out-diffusion of F toward the Mo/Si-terminated t-MoSi2(110) surface, the most weakly bound atom of an adsorbed layer of 9.3 F atoms/nm² (5 per cell), with the others left on the surface, from its most stable site 2.15 to 4.3 Å deep to that on the surface; r²SCAN+rVV10 on rescaled rev-vdW-DF2 geometries (remark: not checked against measurements; metastable, as a structure with a displaced host atom lies lower; a lower route may have been missed; the saddle leads to a state with another adatom moved; not the effective barrier, as the route passes a lower minimum that would trap the atom); transition-state energy relative to the initial state, excluding zero-point energy 0.02 eV
F in-diffusion at Co/Si-terminated CoSi2(110), 1.2 F atoms/nm², from its most stable site up to 2.15 Å deep to that 2.15 to 4.3 Å deep; RPBE on rescaled rev-vdW-DF2 geometries (remark: not checked against measurements; not the effective barrier, as the route passes a lower minimum that would trap the atom); transition-state energy relative to the initial state, excluding zero-point energy 0.22 eV
inward diffusion of F at the Si/Ti-terminated C54-TiSi2(131) surface, axes a < b < c, the most weakly bound atom of an adsorbed layer of 5.4 F atoms/nm² (4 per cell), with the others left on the surface, from its most stable site up to 2.15 Å deep to that 2.15 to 4.3 Å deep; r²SCAN+rVV10 on rescaled rev-vdW-DF2 geometries (remark: not checked against measurements; the saddle leads to a state with a displaced host atom; not the effective barrier, as the route passes a lower minimum that would trap the atom); transition-state energy relative to the initial state, excluding zero-point energy 1.98 eV
outward diffusion of S at the Ni/Si-terminated NiSi(111) surface, axes b < a < c, 1.3 S atoms/nm², from its most stable site 2.15 to 4.3 Å deep to that up to 2.15 Å deep; r²SCAN+rVV10 on rescaled rev-vdW-DF2 geometries (remark: not checked against measurements; a host atom moved far off its site; metastable, as a structure with a displaced host atom lies over 1 eV lower; the saddle leads to a state with a displaced host atom; not the effective barrier, as the route passes a lower minimum that would trap the atom); transition-state energy relative to the initial state, excluding zero-point energy 0.01 eV
inward diffusion of N at the Mo(110) surface, the most weakly bound atom of an adsorbed layer of 10.7 N atoms/nm² (6 per cell), with the others left on the surface, from its most stable site on the surface to that up to 2.15 Å deep; RPBE on rescaled rev-vdW-DF2 geometries (remark: not checked against measurements; the saddle leads to a state with another adatom moved; not the effective barrier, as the route passes a lower minimum that would trap the atom); transition-state energy relative to the initial state, excluding zero-point energy 1.54 eV
F diffusion into the Al-terminated RuAl(100) surface, the most weakly bound atom of an adsorbed layer of 5.6 F atoms/nm² (4 per cell), with the others left on the surface, from its most stable site up to 2.15 Å deep to that 2.15 to 4.3 Å deep; BEEF-vdW on rescaled rev-vdW-DF2 geometries (remark: not checked against measurements; the shallow and deep sites lie at nearly one depth; metastable, as a structure with another adatom moved lies lower; the saddle leads to a state with another adatom moved; not the effective barrier, as the route passes a lower minimum that would trap the atom); transition-state energy relative to the initial state, excluding zero-point energy 0.08 eV
outdiffusion of oxygen at the NbSi2(10-12) surface with Si termination, the most weakly bound atom of an adsorbed layer of 9.8 O atoms/nm² (10 per cell), with the others left on the surface, from its most stable site up to 2.15 Å deep to that on the surface; rev-vdW-DF2 (remark: not checked against measurements; the layer reconstructs the surface, and other reconstructions may be lower; metastable, as a structure with another adatom moved lies lower; the saddle leads to a state with another adatom moved; not the effective barrier, as the route passes a lower minimum that would trap the atom); transition-state energy relative to the initial state, excluding zero-point energy 2.02 eV
outward migration of O at the δ-Ni2Si(100) surface with Ni termination, axes b < a < c, 1.9 O atoms/nm², from its most stable site 2.15 to 4.3 Å deep to that up to 2.15 Å deep; r²SCAN+rVV10 on rescaled rev-vdW-DF2 geometries (remark: not checked against measurements; a lower route may have been missed; not the effective barrier, as the route passes a lower minimum that would trap the atom); transition-state energy relative to the initial state, excluding zero-point energy 1.27 eV